Calculated properties

formula, system, method, remark, "core-level Hf 4f7/2 binding energy (from the vacuum level of the adsorbate-free surface, calibrated to one measured line) [eV]"
surface-hydroxylated m-HfO₂(1̄11) (2.3 OH_t and 2.3 OH_br per nm²), "surface Hf atom (bonded to 6 O, and to Cl of the adsorbate; 1.9 Å below the adsorbate-free surface's top heavy atom; one of 2 alike) beside intact adsorbed MoOCl4, 0.76 nm⁻² coverage", PBEsol ΔSCF on r2SCAN+rVV10 geometries, "its lab check passed, but had no case like this; partly dissociated, with a bond stretched by over 18%; its calibration, in a metal, may not carry over; a bond of the surface opens; less sure for a transition metal in a compound", 20.89